Calculated properties

Q: What does r2SCAN give for hexagonal SiC (4H, P6₃mc) containing 7.6×10²⁰ Mg atoms/cm³ in place of 1.56% of the Si atoms (periodic array of neutral dopants, site beside 4 C (quasi-cubic), at the undoped r2SCAN lattice, site symmetry 3m) (remark: not checked against measurements; another form is close in energy, and other methods may prefer it)?
A: The mean nearest-neighbor distance of Mg is 2.102 Å, the shortest nearest-neighbor distance of Mg is 2.099 Å, the longest nearest-neighbor distance of Mg is 2.109 Å, the displacement of Mg from the lattice site is 0.03 Å, the magnetic moment per dopant is 2 μB and the mean nearest-neighbor distance of the replaced atom in the undoped host is 1.885 Å.